{"compound": "MnFe4", "space_group": "R-3m", "system": "(0001) surface, 4.0 Å film", "method": "WC", "density of states within about 0.2 eV of the Fermi level [states/eV per atom]": 1.076, "spin polarisation near the Fermi level [%]": -5.02, "largest spin moment on one atom [μB]": 2.926}
{"compound": "NbTi2C3", "space_group": "P-3m1, No. 164", "system": "(11-20) face, thickness t = 9.2 Å", "method": "GGA-PBEsol", "density of states within about 0.2 eV of the Fermi level [states/eV per atom]": 0.409}
{"compound": "MgZr3Ti2", "space_group": "P4/mmm, No. 123", "system": "(110) face, thickness t = 6.4 Å", "method": "r2SCAN+SOC", "density of states within about 0.2 eV of the Fermi level [states/eV per atom]": 1.541}
{"compound": "CaCu2Ge", "space_group": "P6_3/mmc, No. 194", "system": "(10-10) face, thickness t = 3.6 Å", "method": "GGA-PBEsol", "remark": "doubtful", "density of states within about 0.2 eV of the Fermi level [states/eV per atom]": 0.358}
{"compound": "CoAuSn4", "system": "(10-10)-oriented film, parent-cubic {211} orientation, thickness of about 8 Å, with replacement of the outermost tin by indium", "method": "GGA-PBEsol", "remark": "doubtful: a label or description may not fit the structure that was computed", "density of states within about 0.2 eV of the Fermi level [states/eV per atom]": 0.612}
{"compound": "ZrTiN2", "space_group": "C2/m, No. 12", "method": "r²SCAN", "density of states within about 0.2 eV of the Fermi level [states/eV per atom]": 0.400}
{"compound": "K2CuO2", "space_group": "I4/mmm, No. 139", "method": "r²SCAN", "density of states within about 0.2 eV of the Fermi level [states/eV per atom]": 0.846, "spin polarisation near the Fermi level [%]": -100, "largest spin moment on one atom [μB]": 0.411}
{"compound": "IrRh4", "space_group": "I4/m", "method": "GGA-PBEsol", "density of states within about 0.2 eV of the Fermi level [states/eV per atom]": 1.220}
{"compound": "Ti3AgS6", "space_group": "R-3", "system": "(11-20) surface, 11.7 Å film", "method": "r2SCAN+D3(BJ)-ATM", "density of states within about 0.2 eV of the Fermi level [states/eV per atom]": 0.387}
{"compound": "TaMnPt2", "space_group": "I4/mmm", "system": "(100) surface, 5.8 Å film", "method": "BEEF-vdW", "density of states within about 0.2 eV of the Fermi level [states/eV per atom]": 0.846, "spin polarisation near the Fermi level [%]": -7.67, "largest spin moment on one atom [μB]": 3.982}
{"compound": "HfZrBi", "space_group": "I4mm, No. 107", "method": "HISS", "density of states within about 0.2 eV of the Fermi level [states/eV per atom]": 0.699, "mean Fermi velocity [10⁵ m/s]": 3.052}
{"compound": "RhAl8", "space_group": "I4/mmm, No. 139", "system": "(100) face, thickness t = 4.2 Å", "method": "GGA-PBEsol", "remark": "doubtful", "density of states within about 0.2 eV of the Fermi level [states/eV per atom]": 0.614}
{"compound": "Y3AlSe2", "system": "(001)-oriented film, slab thickness of about 13 Å, indexed in the ordered cell, Y atoms nearest the surface replaced with Sc", "method": "GGA-PBEsol", "density of states within about 0.2 eV of the Fermi level [states/eV per atom]": 0.281}
{"compound": "FeIr2Ni", "space_group": "I-4m2, No. 119", "method": "GGA-PBEsol", "density of states within about 0.2 eV of the Fermi level [states/eV per atom]": 1.316, "mean Fermi velocity [10⁵ m/s]": 2.648, "spin polarisation near the Fermi level [%]": -19.67, "shear modulus (Hill average) [GPa]": 140.0, "Young's modulus (Hill average) [GPa]": 359.1, "elastic constant C11 [GPa]": 380.3}
{"compound": "Hf2TaC2N", "space_group": "P3m1, No. 156", "system": "(11-20) face, thickness t = 9.6 Å", "method": "r²SCAN", "density of states within about 0.2 eV of the Fermi level [states/eV per atom]": 0.319}
{"compound": "MnGaSn", "system": "(001) film, about 12 Å thick, with Ge for the outermost Sn", "method": "GGA-PBEsol", "density of states within about 0.2 eV of the Fermi level [states/eV per atom]": 0.762, "spin polarisation near the Fermi level [%]": 16.98, "largest spin moment on one atom [μB]": 2.755}
{"compound": "SrPdSb", "system": "(11-20)-oriented film, slab thickness of about 9 Å, indexed in the ordered cell, Sb atoms nearest the surface replaced with Bi", "method": "LDA", "remark": "doubtful", "density of states within about 0.2 eV of the Fermi level [states/eV per atom]": 0.695}
{"compound": "HfTaS2Se2", "space_group": "P2/m, No. 10", "system": "atomically thin sheet, 1 monolayer", "method": "r2SCAN+D3(BJ)", "density of states within about 0.2 eV of the Fermi level [states/eV per atom]": 0.355}
{"compound": "Pd3In", "space_group": "Pm-3m, No. 221", "system": "(311) face, thickness t = 7.2 Å", "method": "HISS", "density of states within about 0.2 eV of the Fermi level [states/eV per atom]": 0.236}
{"compound": "RhMn3Te8", "space_group": "R-3m, No. 166", "system": "atomically thin sheet, 1 monolayer", "method": "HSE", "density of states within about 0.2 eV of the Fermi level [states/eV per atom]": 0.243, "largest spin moment on one atom [μB]": 3.879}
{"compound": "Ti4GaC2S", "space_group": "P-6m2, No. 187", "system": "(11-20) face, thickness t = 4.7 Å", "method": "LDA", "density of states within about 0.2 eV of the Fermi level [states/eV per atom]": 0.697}
{"compound": "Zr2Co2Sn", "space_group": "P4/mbm", "system": "(100) surface, 3.5 Å film", "method": "MGGAC", "density of states within about 0.2 eV of the Fermi level [states/eV per atom]": 0.833}
{"compound": "Ti3TaSn2", "space_group": "P-3m1", "system": "(10-10) surface, 12.1 Å film", "method": "GGA-PBEsol", "density of states within about 0.2 eV of the Fermi level [states/eV per atom]": 0.956}
{"compound": "Zr4TaS10", "space_group": "C2/m, No. 12", "system": "atomically thin sheet, 1 monolayer", "method": "r²SCAN", "density of states within about 0.2 eV of the Fermi level [states/eV per atom]": 0.291}
{"compound": "Ba8La", "space_group": "I4/mmm, No. 139", "system": "(100) face, thickness t = 12.6 Å", "method": "r2SCAN+SOC", "density of states within about 0.2 eV of the Fermi level [states/eV per atom]": 2.021}
{"compound": "BaMg", "system": "(101)-oriented film, ~12 Å thick, outermost Ba replaced by La", "method": "HSEsol+SOC", "density of states within about 0.2 eV of the Fermi level [states/eV per atom]": 0.892}
{"compound": "NbSn2S4Se2", "space_group": "C2/m", "system": "sheet, 2 layers", "method": "HISS", "density of states within about 0.2 eV of the Fermi level [states/eV per atom]": 0.135}
{"compound": "Mn6Co5Pt", "space_group": "Immm, No. 71", "system": "(001) face, thickness t = 12.1 Å", "method": "HSE", "remark": "doubtful: the cells may be in different spin or electronic states, so their differences needn't come from the stated change", "density of states within about 0.2 eV of the Fermi level [states/eV per atom]": 0.284, "spin polarisation near the Fermi level [%]": -19.74}
{"compound": "LaPtPdIn", "space_group": "P63mc", "method": "OFR2", "density of states within about 0.2 eV of the Fermi level [states/eV per atom]": 0.530}
{"compound": "Ti2Rh3Cu", "space_group": "P-3m1, No. 164", "system": "(10-10) face, thickness t = 7.4 Å", "method": "r²SCAN", "density of states within about 0.2 eV of the Fermi level [states/eV per atom]": 0.735}
{"compound": "Mg8PdAu2", "space_group": "Immm, No. 71", "system": "(001) face, thickness t = 6.2 Å", "method": "HSE", "remark": "doubtful", "density of states within about 0.2 eV of the Fermi level [states/eV per atom]": 0.321}
{"compound": "BaCa2Mg", "space_group": "P4/mmm, No. 123", "method": "WC", "density of states within about 0.2 eV of the Fermi level [states/eV per atom]": 1.323, "mean Fermi velocity [10⁵ m/s]": 2.629}